DFT results

| crystal | space group | case | method | remark | result |
|---|---|---|---|---|---|
| TiMo11 (010) surface | Cmmm | film thickness 6.6 Å | HSE | - | calculated VBM–CBM gap 0.00 eV |
| ordered Hf0.5Zr0.5S0.75Se1.25 | Pm | Ti_Zr defect (next to 1 S and 5 Se), 1 out of 4 | MS1 | doubtful: it includes the strain energy of another functional's geometry | substitution energy E_sub 0.82 eV |
| ordered In0.5Ga0.5Se | Pmma | - | LDA | - | effective mass of electrons 0.09 m₀ |
| C15 LaPt2 | Fd-3m | Ni substituting for Pt, 1 in 16 | PET-OMat-S (machine-learned potential) | - | substitution energy E_sub 0.98 eV |
| Ga2Al2N3As | Cm | neutral As_Ga defect (site 3 of 4), supercell size: 32 atoms, reference: pure elements | SevenNet-0 (machine-learned potential) | - | defect formation energy 0.76 eV |
| RbLiSnF6 | P312 | neutral F vacancy, 27-atom cell | GGA-PBEsol | doubtful: two programs disagree under PBEsol | largest single-site spin moment (m_max) 0.150 μ_B |
| NaHg5S6 | P1 | widely separated impurity pair | rVV10 | - | calculated largest gap near EF 0.995 eV; calculated HOMO-LUMO gap 0.000 eV |
| alpha-tellurium dioxide | - | Y_Te defect, 1 out of 8 | HSE | doubtful: it includes the strain energy of another functional's geometry | substitution energy E_sub -5.60 eV |
| bismuth platinate pyrochlore | - | Cr_Pt defect, 1 out of 8 | HSE | doubtful: the moment doesn't fit the electron count, so bands are partly filled on this k-mesh | calculated largest gap near EF 1.757 eV; calculated HOMO-LUMO gap 0.000 eV; total magnetization of the cell 2.248 μ_B; largest single-site spin moment (m_max) 2.704 μ_B |
| MgLaCuAsP | Cm | - | PET-MAD-S 1.6 (machine-learned potential) | - | isotropic shear modulus μ (Hill approximation) 41.71 GPa; Young's modulus E in the Hill approximation 104.2 GPa; maximum zone-centre phonon frequency ω_max of the modelled cell 350.1 1/cm; E_mix (ref. MgLaCuP2 and MgLaCuAs2, both P3m1) 3.944 meV per atom; Hill-averaged Poisson ratio 0.249; vL (polycrystal) 4.927 km/s |
| Tl2ReBr6 | C2/m | two-dimensional (2D) nanosheet, 2-layer slab | r²SCAN+rVV10 | not the ground state | largest single-site spin moment (m_max) 2.143 μ_B |
| LaCoGe2 | - | slab cut parallel to the (001) plane, roughly 8 Å in thickness, outermost Co sites occupied by Cu | r²SCAN | - | density of electronic states g(E) within roughly 0.2 eV on either side of the Fermi level 0.487 states/eV per atom |
| MgHfO3 | R-3 | (10-11) surface, 17.5 Å film | HSE | - | average distance from each atom to its closest neighbor 1.999 Å; separation of the film's two opposite outermost atomic planes 16.72 Å; minimum nearest-neighbour distance 1.884 Å |
| KNaPdSe2 (110) surface | Cmc21 | film thickness 14.3 Å | HISS | - | CBM depth below vacuum 3.67 eV |
| ordered Pb2Zn0.5Cd0.5SnTe4 | I4/mmm | - | r²SCAN | - | V/N 32.5 A^3/atom |
| V7Mo2 (100) surface | C2/m | film thickness 9.0 Å | LDA | - | E_vac − EF 4.13 eV |
| Sr3Bi2 | P-3m1 | (11-20) surface, 11.2 Å film | r²SCAN+SOC | doubtful: it includes the strain energy of another functional's geometry | surface energy γ 0.53 J/m2 |
| BaMg2Au | - | slab cut parallel to the (001) plane, approximately 13 Å thick, indexed in the ordered unit cell, with Cd on the outermost Mg sites | HSEsol | - | E_vac − EF 3.40 eV |
| Y6Si2SbTe3 | P-1 | neutral V_Te defect (site 2 of 2), supercell size: 36 atoms, reference: pure elements | r²SCAN | - | defect formation energy 4.34 eV |
| trinickel boride (100) surface | Cmcm | film thickness 5.4 Å | GGA-PBEsol | - | density of electronic states g(E) within roughly 0.2 eV on either side of the Fermi level 0.975 states/eV per atom |
| Ni4Au2Cu3 | C2/m | - | GGA-PBEsol | - | total magnetic moment per atom 0.09 μB per atom |
| Hf2Zr2N3 | R3m | neutral V_N defect (next to 3 Hf and 3 Zr), supercell size: 28 atoms, reference: pure elements | PET-OMat-S (machine-learned potential) | - | defect formation energy 3.30 eV |
| Hf2Sn | - | slab cut parallel to the (001) plane, roughly 14 Å in thickness, outermost Hf sites occupied by Zr | TM | - | density of electronic states g(E) within roughly 0.2 eV on either side of the Fermi level 1.449 states/eV per atom |
| Cs2PbBr4 (100) surface | C2/m | film thickness 18.7 Å | r²SCAN+D3(BJ) | - | E_vac − E_VBM 5.56 eV |
| ordered Mg0.4Cd0.2Zn0.4O | C2 | neutral V_Zn defect, supercell size: 30 atoms, reference: pure elements | MACE-MPA-0+D3(BJ) (machine-learned potential) | - | defect formation energy 4.94 eV |
| TiMnRhCo | F-43m | - | LDA | doubtful: it includes the strain energy of another functional's geometry | E_form -0.28 eV atom⁻¹ |
| SrCu (11-20) surface | R-3m | film thickness 6.4 Å | BEEF-vdW | - | E_vac − EF 3.04 eV |
| MgPt2Si2 (100) surface | C2/m | film thickness 9.9 Å | HISS | doubtful: it includes the strain energy of another functional's geometry | surface energy γ 1.46 J/m2 |
| Cs2PbF2Cl2 (100) surface | I4/mmm | film thickness 4.9 Å | r²SCAN+SOC | - | CBM depth below vacuum 1.58 eV |
| Li2CrF6 | P42/mnm | Pd_Li defect, 1 out of 8 | r²SCAN+rVV10 | - | substitution energy E_sub 4.31 eV |
| La2Sc2Ge2C | I4/mmm | - | GGA-PBEsol | - | V/N 22.3 A^3/atom |
| ZrNb2Al | P4/mmm | - | LDA | - | density of electronic states g(E) within roughly 0.4 eV on either side of the Fermi level 0.963 states/eV per atom |